Task: estimate the r²SCAN+rVV10 result for PbPd2O6 (P-31m) (substrate: GaN(0001)).
Answer: in-plane strain for the best simple epitaxial match to (0001)-oriented GaN 0.7 %, lattice mismatch strain on GaN(0001) (best symmetry-preserving match) 0.7 %, epitaxial strain on GaN(0001) (best simple symmetry-preserving lattice match) 0.7 % and MCIA on GaN(0001) (mismatch ≤ 2%) 26 Å²